Calculated properties

We ran r2SCAN ΔSCF on an O atom (neighbours Ga at 1.83 Å (which has 5 O), Zn at 1.86 Å (4 O), Zn at 2.01 Å (4 O); 2.68 Å from the defect) at an O vacancy holding one H (charge -1; as H on metal; the missing O was bonded to 4 Zn; nearest metals Zn at 1.7 Å, Zn at 2.0 Å, Zn at 2.3 Å, Zn at 2.7 Å and Zn at 3.3 Å) in Ga-Zn-O in the amorphous phase (Ga:Zn at. ratio 1:2) (remark: not checked against measurements; a learned potential made the glass; it may ionize in a larger cell; metals trap two of the electrons, and in HSE06 such forms are almost never as stable as charge +1; includes a lasting rearrangement of the glass; without the cell's charged background, about 0.2 eV higher per unit of positive charge) and found that its O 1s core-level shift (CLS) from the mean O binding energy in the pristine film is -0.24 eV.

We ran DFT-r2SCAN on an O atom (bonded to 2 Ga and 1 Zn; 3.17 Å from the defect) at interstitial H (charge -1; as a hydroxyl; nearest metals Zn at 2.3 Å, Ga at 2.3 Å, Ga at 2.4 Å, Ga at 2.7 Å and Ga at 3.0 Å) in Ga-Zn-O in the amorphous phase (Ga:Zn at. ratio 5:1) (remark: not checked against measurements; a learned potential made the glass; metals trap two of the electrons; includes a lasting rearrangement of the glass; without the cell's charged background, about 0.2 eV higher per unit of positive charge; with the core hole its sign may differ) and found that its O 1s binding energy shift in the initial-state approximation, relative to the O mean in the pristine film is -0.41 eV and its initial-state chemical shift of the O 1s XPS binding energy from the same atom's defect-free value is 0.04 eV.

When a Ga atom (bonded to 5 O at 1.85 to 2.00 Å) in amorphous Ga2O3 (defect-free, quenched sample 8) is calculated with HSE06 on r2SCAN geometries (remark: such values missed their lab check; a learned potential made the glass), the ⁷¹Ga quadrupolar coupling constant C_Q is -7.9 MHz.

We ran DFT-HSE06 on rhodium replacing hafnium in HZO in Pc (N↑ − N↓ equivalent to 0 μB at q = -1 and 1 μB at q = -2) and found that its ΔQ (-1/-2) is 3.07 amu^½ Å and its max. atomic displacement, -1/-2 is 0.36 Å.

We ran HSE06 on r2SCAN geometries on the Sb recoil in aluminum antimonide in F-43m (single 13.1 eV recoil event, 4 Al nearest neighbours, 144-atom supercell at 0 K, initial velocity ~3° from [111] and 68° from the vector to one of those neighbours, aimed to miss the Al atom 4.6 Å ahead by 2.3 Å) (remark: not checked against measurements) and found that its total formation energy of the relaxed residual defects is 6.97 eV.

We ran TASK on r2SCAN geometries on bulk GaP (F-43m) in which 1.56% of the phosphorus sites are occupied by tellurium (impurity density 3.9×10²⁰ cm⁻³) (periodic dopants in charge state q = 0, undoped lattice parameters from r2SCAN, w/o SOC) (remark: the same calculation in HSE06 missed its lab check) and found that its calculated electron-induced band gap change in the pristine host (jellium model, equal carrier density) is -0.013 eV.

When an O atom (bonded to 1 Ga and 2 Zn at 1.80 to 1.90 Å) in Ga-Zn-O in the amorphous phase (Ga:Zn at. ratio 2:1) (undefected host, quenched structure no. 4) is calculated with DFT-r2SCAN (remark: such values missed their lab check; a learned potential made the glass), the NQCC C_Q for ¹⁷O is 5.26 MHz and the asymmetry parameter η of the electric field gradient tensor is 0.78.

When H atom adsorption on the (111) surface of rhodium in Fm-3m (stepped (332) slab, no reconstruction, step type: B (close-packed, triangular microfacet), terrace width: 12.3 Å, coverage: 1 H per 8.0 Å of step, site: fcc hollow at step, Rh coordination: 2 edge + 1 terrace) is calculated with DFT-PBEsol (remark: not checked against measurements), the energy relative to the most stable terrace site is -0.02 eV.

We ran binary-encounter-Bethe (BEB) theory on G0W0 levels//ωB97X-D3(BJ) on gaseous GeCl(NMe2)2 (name: chlorobis(dimethylamido)germanium) (remark: not checked against measurements) and found that its electron-impact total ionization cross section (TICS) at 50 eV is 23.4 Å², its electron-impact total ionization cross section (TICS) at 70 eV is 24.4 Å², its electron-impact total ionization cross section (TICS) at 100 eV is 23.5 Å², its electron-impact total ionization cross section (TICS) at 200 eV is 18.3 Å², its electron-impact total ionization cross section (TICS) at 500 eV is 10.6 Å² and its electron-impact total ionization cross section (TICS) at 1000 eV is 6.35 Å².

When a Si dangling bond back-bonded to three O atoms near the interface of SiO$_{2}$ on the polar (0001) and (000-1) faces of 4H-SiC (4.6 Å into the amorphous SiO2 from interface 1, the Si face, (0001), of 4H-SiC against SiO2, total charge 0, reaction: Si-H + H2S → Si-SH + H2) is calculated with r2SCAN + transition-state theory with a kT/h prefactor (remark: one path at one site in one model; an end point may not be fully relaxed; the path dips below its end; the products have a lower arrangement; not checked against measurements), the decadic logarithm of the ZPVE-corrected rate constant of the reverse reaction in s⁻¹ at 125 °C is -15.6 and the decadic logarithm of the ZPVE-corrected rate constant of the reverse reaction in s⁻¹ at 400 °C is -3.7.

When an O atom (bonded to 1 In and 2 Ga; 3.02 Å from the defect) at an O vacancy holding one H (charge -1; as H on metal; the missing O was bonded to 1 In and 2 Ga; nearest metals Ga at 1.3 Å, Ga at 2.0 Å, In at 2.2 Å, Ga at 3.5 Å and Ga at 3.6 Å) in In-Ga-O in the amorphous phase (In:Ga at. ratio 1:5) is calculated with DFT-r2SCAN (remark: not checked against measurements; a learned potential made the glass; metals trap two of the electrons, and in HSE06 such forms are almost never as stable as charge +1; without the cell's charged background, about 0.2 eV higher per unit of positive charge; with the core hole its sign may differ), the O 1s binding energy shift in the initial-state approximation, relative to the O mean in the pristine film is -0.64 eV and the initial-state chemical shift of the O 1s XPS binding energy from the same atom's defect-free value is -0.19 eV.

When amorphous Hf$_{2}$Si$_{2}$O$_{5}$N$_{2}$ with one added Ni atom (ensemble mean over amorphous models, lowest-energy site in each) is calculated with DD-PBE0 on r2SCAN geometries (remark: not checked against measurements; a learned potential made the glass; charge or spin leaves the guest in some cells), the triple donor level (2+/3+) above E$_{v}$ is 0.56 eV.

We ran one-shot HSE06 on r2SCAN+rVV10 orbitals and geometries on a free-standing (001) film of 6 cation layers cut from polar orthorhombic (Pca21) Hf0.5Zr0.5O2 (polar axis c, Hf and Zr in alternate planes, 1×2 cell, with 2 × (OH⁻ added on the positive face and H⁺ added on the negative face), doped with 2 La for Hf and 1 O vacancy per 53 Å² cell, dopants in the outermost cation layer at the polarization's negative face) (remark: the same calculation in r2SCAN+rVV10 missed its lab check; includes a rearrangement of a face with the dopants in the middle) and found that its dopant segregation energy (mid-film reference, negative when segregation is favored) is -0.864 eV per La.

We ran DFT-r2SCAN on a regular Hf atom (as a self-trapping site) near the interface of amorphous HfO2 on amorphous In3GaZn2O8 (2.4 Å into the amorphous HfO2 from interface 1, at a site bonded to 6 O, Fermi level at the VBM of amorphous In3GaZn2O8) (remark: one site in one model; not checked against measurements) and found that its formation energy referenced to the neutral as-built site, charge state 0 is 0.00 eV.

We ran PBEsol on r2SCAN+rVV10 geometries on a (001)-oriented polar orthorhombic Hf$_{0.5}$Zr$_{0.5}$O$_{2}$ film (space group Pca2_1) between two short-circuited RuAl(110) electrodes (thickness 8 cation planes, ordered alloy, CsCl-structured RuAl at the film's in-plane lattice, abrupt single-domain model, polarization from the cubic fluorite reference, 1/2 O per outermost cation added at the top interface, P pointing down, away from the top interface) (remark: not checked against measurements) and found that its n-type Schottky barrier shift at the top interface with respect to the stoichiometric case is 0.01 eV.

We ran r2SCAN on r2SCAN+rVV10 geometries on a C atom (bonded to 2 H, C and S) of intact adsorbed HexSH on hydroxylated anatase TiO2(001), with 4.7 terminal OH per nm² (coverage 0.78 per nm²) (remark: the real surface's full reconstruction is left out) and found that its ground-state QTAIM charge of C is -0.07 e, its final-state Bader charge of C, including the core-hole charge is -1.08 e and its screening electrons gained by the adsorbate with the core hole (Bader count, which overstates charge transfer) is 0.13.

We ran r2SCAN+rVV10 on an individual Ge atom on the (110) surface of Al (remark: not checked against measurements) and found that its E$_{ad}$, free-atom reference (negative for exothermic adsorption) is -4.614 eV.

We ran ωB97M-V/SMD//B3LYP-D4 with 12 explicit outer waters on aqueous [Ni(C6H5N3)2(H2O)4]²⁺ (octahedral, triplet, ligand bound by 2 ring N, protonated at ring N ×2; ligand, in any protonation state: benzotriazole) and found that its total IAO charge of the explicit outer hydration shell is 0.41 e.

We ran ωB97M-V//r2SCAN+rVV10 on the ligand transfer F* + SiCl3(CH3) → Cl* + SiFCl2(CH3), which hands Cl to a top In atom (originally bonded to 6 F) on InF$_{3}$(01-12) (cell area 1.17 nm²) (remark: r2SCAN+rVV10 missed its lab check on barriers) and found that its activation energy E$_{a}$, referenced to the adsorbed state is 0.34 eV, its energy of the TS referenced to the separated reactants is -0.21 eV and its reverse reaction barrier with the products still adsorbed is 0.96 eV.

We ran PBEsol ΔSCF on r2SCAN+rVV10 geometries on a C atom (in C16H40N4Ta, which has no bond to the surface; bonded to 2 H, N and C; one of 6 alike) of reacted Ta(NtBu)(NEt2)3 (turned into C16H40N4Ta (with H from the slab, with no bond to the surface)) on OH/NH-terminated β-Si$_{3}$N$_{4}$(0001) with 6.0 OH nm⁻² and 6.0 NH nm⁻² (surface concentration Γ = 0.67 nm⁻²) (remark: not checked against measurements; the surface is metastable, as it has a lower form; other products may be lower) and found that its core-level C 1s binding-energy shift (relative to C bonded to 2 H, N and C in gaseous Ta(NtBu)(NEt2)3, a mean over 6 such atoms) is 0.76 eV.

When the gas-phase dissociation Te(tBu)Cl⁺ → Te(tBu)⁺ + Cl is calculated with ωB97M-V//ωB97X-D3(BJ) (remark: not checked against measurements), the dissociation energy at 0 K is 2.71 eV.

When N2O adsorbed on Ru(0001) precovered with 1.9 chd per nm² (1.59 nm² cell, chd: 1,3-cyclohexadiene) is calculated with rev-vdW-DF2, the q$_{Bader}$(ads) is -1.29 e, the change in surface work function after adsorption is 0.15 eV and the upper end of the adsorbate's harmonic vibrational spectrum is 857 1/cm.

We ran HISS on a nitrogen–oxygen defect pair (N$_\text{Si}$–O$_\text{i}$) in diamond cubic silicon in Fd-3m (N↑ − N↓ equivalent to 1 μB at q = 0 and 0 μB at q = -1) (remark: such values missed their lab check) and found that its vertical absorption energy for exciting an electron from the defect at charge -1 to the conduction band is 0.46 eV and its E$_{em}$ for hole capture at q = -1 (vertical, if radiative) is 0.96 eV.

When the aqueous cleavage of the Si-O bond of SiF3-OSiH3 (a cluster model of SiO2) by F⁻ (3 further explicit waters, etchant at 1 mol/L, associative path) is calculated with ωB97M-V/SMD//B3LYP-D4 (remark: this method missed its lab check), the maximum Gibbs energy rise from the reactants or any minimum to a later transition state at 25 °C is 39.6 kJ/mol and the common logarithm of the transition-state theory (TST) rate per bond per second in 1 molar etchant at 25 °C is 5.8.